Relaxed structures from a DFT study of the step SiH3CH3(g) → SiH3* + CH3* (at two bonded surface atoms (bare Si and bare Si)) on otherwise H-covered Si(110)

They can include metastable forms, forms that only their symmetry keeps from distorting, and reference structures, such as a clean host or a free molecule. Many lattices were held, and may come from another functional. Learned potentials proposed many of the starting structures, and made any amorphous part.

A slab (1 C, 28 H and 61 Si atoms), relaxed in r2SCAN+rVV10 with the first 24 atoms held:
90
Lattice="11.5311 0 0 0 10.8716 0 0 0 22" pbc="T T F"
H 0 0.499 4.75
H 3.844 0.499 4.75
H 7.687 0.499 4.75
H 1.922 3.578 4.75
H 5.766 3.578 4.75
H 9.609 3.578 4.75
H 0 5.934 4.75
H 3.844 5.934 4.75
H 7.687 5.934 4.75
H 1.922 9.014 4.75
H 5.766 9.014 4.75
H 9.609 9.014 4.75
Si 0 1.359 5.967
Si 3.844 1.359 5.967
Si 7.687 1.359 5.967
Si 1.922 2.718 5.967
Si 5.766 2.718 5.967
Si 9.609 2.718 5.967
Si 0 6.795 5.967
Si 3.844 6.795 5.967
Si 7.687 6.795 5.967
Si 1.922 8.154 5.967
Si 5.766 8.154 5.967
Si 9.609 8.154 5.967
Si 0.001 0 7.878
Si 3.845 0.003 7.887
Si 7.684 -0.001 7.876
Si 1.925 4.077 7.878
Si 5.763 4.074 7.887
Si 9.608 4.078 7.876
Si 0.001 5.431 7.874
Si 3.845 5.434 7.879
Si 7.685 5.433 7.878
Si 1.923 9.516 7.876
Si 5.764 9.513 7.878
Si 9.609 9.516 7.876
Si 0.001 1.368 9.79
Si 3.846 1.355 9.817
Si 7.681 1.361 9.79
Si 1.927 2.719 9.797
Si 5.762 2.724 9.819
Si 9.604 2.715 9.789
Si -0.001 6.792 9.787
Si 3.843 6.793 9.798
Si 7.689 6.794 9.795
Si 5.766 8.148 9.791
Si 1.92 8.15 9.787
Si 9.612 8.152 9.788
Si 0.002 0.014 11.706
Si 1.924 4.079 11.714
Si 5.765 4.083 11.749
Si 9.604 4.068 11.708
Si 3.842 5.445 11.727
Si 7.69 5.437 11.717
Si 11.523 5.421 11.697
Si 1.91 9.512 11.7
Si 5.771 9.504 11.708
Si 9.617 9.524 11.695
Si 3.844 10.848 11.734
Si 7.689 10.868 11.7
Si 3.859 1.344 13.642
Si 0.009 1.373 13.623
Si 7.679 1.362 13.603
Si 1.942 2.702 13.613
Si 9.606 2.701 13.617
Si 3.825 6.836 13.626
Si 7.707 6.828 13.609
Si 11.512 6.785 13.597
Si 1.881 8.141 13.598
Si 5.771 8.146 13.622
Si 9.622 8.166 13.602
Si 5.762 2.715 13.664
H 0.014 0.493 14.832
H 7.699 0.485 14.815
H 1.951 3.569 14.832
H 9.595 3.579 14.828
H 11.51 5.925 14.82
H 7.762 5.987 14.842
H 1.804 9.007 14.808
H 5.798 9.03 14.827
H 9.636 9.03 14.822
H 3.799 5.984 14.852
C 5.728 3.642 15.311
H 6.463 4.448 15.345
H 4.74 4.068 15.498
Si 3.986 0.408 15.801
H 3.427 9.919 15.965
H 5.956 2.94 16.119
H 5.408 0.382 16.235
H 3.252 1.334 16.707

A slab (1 C, 28 H and 61 Si atoms), relaxed in rev-vdW-DF2 with the first 24 atoms held:
90
Lattice="11.5311 0 0 0 10.8716 0 0 0 22" pbc="T T F"
H 0 0.499 4.75
H 3.844 0.499 4.75
H 7.687 0.499 4.75
H 1.922 3.578 4.75
H 5.766 3.578 4.75
H 9.609 3.578 4.75
H 0 5.934 4.75
H 3.844 5.934 4.75
H 7.687 5.934 4.75
H 1.922 9.014 4.75
H 5.766 9.014 4.75
H 9.609 9.014 4.75
Si 0 1.359 5.967
Si 3.844 1.359 5.967
Si 7.687 1.359 5.967
Si 1.922 2.718 5.967
Si 5.766 2.718 5.967
Si 9.609 2.718 5.967
Si 0 6.795 5.967
Si 3.844 6.795 5.967
Si 7.687 6.795 5.967
Si 1.922 8.154 5.967
Si 5.766 8.154 5.967
Si 9.609 8.154 5.967
Si 0.001 0.003 7.891
Si 3.846 0.007 7.902
Si 7.683 0.002 7.889
Si 1.926 4.073 7.891
Si 5.763 4.07 7.901
Si 9.607 4.076 7.889
Si 0.001 5.433 7.887
Si 3.845 5.438 7.893
Si 7.685 5.437 7.892
Si 1.924 9.513 7.889
Si 5.764 9.51 7.891
Si 9.608 9.513 7.889
Si 0.001 1.368 9.813
Si 3.846 1.353 9.846
Si 7.679 1.359 9.815
Si 1.927 2.722 9.822
Si 5.761 2.729 9.847
Si 9.602 2.717 9.813
Si 0 6.789 9.813
Si 3.843 6.79 9.826
Si 7.689 6.792 9.821
Si 1.921 8.153 9.813
Si 5.765 8.15 9.816
Si 9.612 8.154 9.813
Si 0.002 0.021 11.742
Si 9.603 4.063 11.745
Si 11.522 5.424 11.734
Si 1.908 9.511 11.736
Si 5.771 9.502 11.745
Si 9.619 9.522 11.731
Si 7.69 10.87 11.736
Si 1.922 4.075 11.752
Si 5.766 4.08 11.792
Si 3.841 5.447 11.767
Si 7.69 5.441 11.755
Si 3.843 10.853 11.777
Si 1.874 8.147 13.649
Si 3.859 1.339 13.706
Si 0.009 1.37 13.678
Si 7.681 1.351 13.657
Si 1.942 2.706 13.67
Si 5.765 2.713 13.721
Si 9.605 2.704 13.671
Si 3.819 6.836 13.68
Si 7.707 6.827 13.662
Si 11.507 6.78 13.651
Si 5.769 8.151 13.675
Si 9.621 8.175 13.656
H 0.011 0.467 14.886
H 7.705 0.454 14.869
H 1.949 3.595 14.889
H 9.594 3.602 14.883
H 11.506 5.902 14.876
H 3.785 5.97 14.91
H 7.763 5.969 14.898
H 1.793 9.031 14.86
H 5.798 9.053 14.881
H 9.637 9.058 14.877
C 5.764 3.649 15.376
H 6.588 4.377 15.429
H 4.815 4.184 15.533
Si 3.972 0.398 15.876
H 3.404 9.901 16.042
H 5.895 2.922 16.195
H 5.401 0.371 16.323
H 3.226 1.336 16.778

A slab (1 C, 28 H and 61 Si atoms), relaxed in PBEsol with the first 24 atoms held:
90
Lattice="11.5311 0 0 0 10.8716 0 0 0 22" pbc="T T F"
H 0 0.499 4.75
H 3.844 0.499 4.75
H 7.687 0.499 4.75
H 1.922 3.578 4.75
H 5.766 3.578 4.75
H 9.609 3.578 4.75
H 0 5.934 4.75
H 3.844 5.934 4.75
H 7.687 5.934 4.75
H 1.922 9.014 4.75
H 5.766 9.014 4.75
H 9.609 9.014 4.75
Si 0 1.359 5.967
Si 3.844 1.359 5.967
Si 7.687 1.359 5.967
Si 1.922 2.718 5.967
Si 5.766 2.718 5.967
Si 9.609 2.718 5.967
Si 0 6.795 5.967
Si 3.844 6.795 5.967
Si 7.687 6.795 5.967
Si 1.922 8.154 5.967
Si 5.766 8.154 5.967
Si 9.609 8.154 5.967
Si 0 0 7.878
Si 3.844 0.003 7.886
Si 7.684 -0.001 7.876
Si 1.925 4.076 7.879
Si 5.763 4.073 7.887
Si 9.607 4.078 7.876
Si 0.001 5.431 7.875
Si 3.844 5.434 7.879
Si 7.685 5.433 7.878
Si 1.923 9.515 7.877
Si 5.763 9.513 7.877
Si 9.609 9.516 7.876
Si -0.001 1.368 9.789
Si 3.845 1.355 9.817
Si 7.68 1.361 9.79
Si 1.926 2.718 9.798
Si 5.761 2.724 9.818
Si 9.602 2.716 9.79
Si 0 6.792 9.789
Si 3.842 6.791 9.798
Si 7.689 6.794 9.794
Si 5.764 8.147 9.789
Si 1.921 8.151 9.789
Si 9.612 8.151 9.789
Si 0 0.013 11.705
Si 1.923 4.077 11.716
Si 5.768 4.081 11.749
Si 9.603 4.07 11.71
Si 3.843 5.44 11.725
Si 7.688 5.44 11.717
Si 11.524 5.423 11.699
Si 1.91 9.514 11.702
Si 5.769 9.503 11.706
Si 9.615 9.521 11.697
Si 3.845 10.852 11.735
Si 7.688 10.866 11.698
Si 3.862 1.349 13.644
Si 0.005 1.371 13.622
Si 7.678 1.357 13.602
Si 1.939 2.698 13.617
Si 9.603 2.699 13.616
Si 3.821 6.833 13.621
Si 7.699 6.829 13.612
Si 11.51 6.786 13.602
Si 1.881 8.143 13.601
Si 5.763 8.149 13.622
Si 9.617 8.165 13.606
Si 5.767 2.719 13.669
H 0.005 0.48 14.84
H 7.7 0.47 14.824
H 1.945 3.573 14.847
H 9.595 3.583 14.838
H 11.509 5.917 14.834
H 1.828 9.015 14.827
H 5.778 9.047 14.835
H 9.632 9.04 14.834
H 3.794 5.972 14.859
H 7.739 5.971 14.852
C 5.769 3.661 15.308
H 4.844 4.248 15.429
H 6.629 4.35 15.368
Si 4.014 0.389 15.787
H 3.396 9.907 15.946
H 5.842 2.939 16.14
H 5.461 0.304 16.183
H 3.334 1.336 16.735
